Computed values

SevenNet-0+D3(BJ) (machine-learned potential) gives ScInGaAlSe₆ (R3, rhombohedral) an elastic stiffness constant C44 of 7.92 GPa, a Poisson's ratio (Voigt–Reuss–Hill average) of 0.390, a polycrystalline longitudinal sound velocity of 3.151 km/s, a transverse wave speed cT in a polycrystalline solid of 1.339 km/s and a Debye characteristic temperature from elastic data of 158.6 K. r²SCAN predicts that BaAu₃Ni₂ (P6/mmm, hexagonal) has an elastic stiffness constant C44 of 55.76 GPa, a Poisson's ratio (Voigt–Reuss–Hill average) of 0.333, a polycrystalline longitudinal sound velocity of 3.634 km/s, a transverse wave speed cT in a polycrystalline solid of 1.817 km/s and a Debye characteristic temperature from elastic data of 227.2 K. SevenNet-0 (machine-learned potential) gives MgTi₃Cu₄ (R3̄m, rhombohedral) an elastic stiffness constant C44 of 19.31 GPa, a Poisson's ratio (Voigt–Reuss–Hill average) of 0.393, a polycrystalline longitudinal sound velocity of 4.703 km/s, a transverse wave speed cT in a polycrystalline solid of 1.977 km/s and a Debye characteristic temperature from elastic data of 270.9 K. PET-MAD-S 1.6 (machine-learned potential) predicts that Rb₂NaBi (P6₃/mmc, hexagonal) has an elastic stiffness constant C44 of 8.03 GPa, a Poisson's ratio (Voigt–Reuss–Hill average) of 0.183, a polycrystalline longitudinal sound velocity of 2.454 km/s, a transverse wave speed cT in a polycrystalline solid of 1.529 km/s and a Debye characteristic temperature from elastic data of 142.1 K. SG4 gives ScInSe2 (P-3m1) an elastic stiffness constant C44 of 18.55 GPa, a Poisson's ratio (Voigt–Reuss–Hill average) of 0.293, a polycrystalline longitudinal sound velocity of 3.748 km/s, a transverse wave speed cT in a polycrystalline solid of 2.026 km/s and a Debye characteristic temperature from elastic data of 232.2 K. PET-OMAD-S (machine-learned potential) gives Cu₃NbSe₄ (copper niobium selenide) (I4̄2m, tetragonal) an elastic stiffness constant C44 of 17.47 GPa, a Poisson's ratio (Voigt–Reuss–Hill average) of 0.409, a polycrystalline longitudinal sound velocity of 4.008 km/s, a transverse wave speed cT in a polycrystalline solid of 1.575 km/s and a Debye characteristic temperature from elastic data of 192.3 K. PET-MAD-S 1.6 (machine-learned potential) predicts that Hf₂In₂C (R3̄m, rhombohedral) has an elastic stiffness constant C44 of 33.00 GPa, a Poisson's ratio (Voigt–Reuss–Hill average) of 0.257, a polycrystalline longitudinal sound velocity of 4.091 km/s, a transverse wave speed cT in a polycrystalline solid of 2.341 km/s and a Debye characteristic temperature from elastic data of 288.9 K. PBEsol predicts that Ni7Co (R-3m) (on the lattice of Mn7Co) has an elastic stiffness constant C44 of 24.62 GPa and a maximum atom-resolved spin moment of 1.922 μ_B. SevenNet-l3i5 (machine-learned potential) gives BaYbCu2Se2F2 (P4mm) an elastic stiffness constant C44 of 19.44 GPa, a Poisson's ratio (Voigt–Reuss–Hill average) of 0.322, a polycrystalline longitudinal sound velocity of 3.491 km/s, a transverse wave speed cT in a polycrystalline solid of 1.791 km/s and a Debye characteristic temperature from elastic data of 225.2 K. PET-OMAD-S (machine-learned potential) gives Ca₅Mg₄Al (P4/mmm, tetragonal) an elastic stiffness constant C44 of 27.92 GPa, a Poisson's ratio (Voigt–Reuss–Hill average) of 0.260, a polycrystalline longitudinal sound velocity of 5.114 km/s, a transverse wave speed cT in a polycrystalline solid of 2.911 km/s and a Debye characteristic temperature from elastic data of 314.0 K. PBEsol gives ordered K₀.₅Na₀.₅AlGe (P4mm, tetragonal) an elastic stiffness constant C44 of 14.84 GPa and a Poisson's ratio (Voigt–Reuss–Hill average) of 0.347. SevenNet-0 (machine-learned potential) predicts that YGaCl₆ (R3̄, rhombohedral) has an elastic stiffness constant C44 of 22.62 GPa, a Poisson's ratio (Voigt–Reuss–Hill average) of 0.173, a polycrystalline longitudinal sound velocity of 3.683 km/s, a transverse wave speed cT in a polycrystalline solid of 2.316 km/s and a Debye characteristic temperature from elastic data of 255.8 K.